DFT results

When substitutional Cl on the O site paired with substitutional C on the Al site (Cl_O–C_Al) in sapphire (Al2O3) (charge 0, C1 symmetry) is calculated with PBEsol at r2SCAN's lattice, the mean C–O distance (defect C to 2 O neighbours) is 1.403 Å.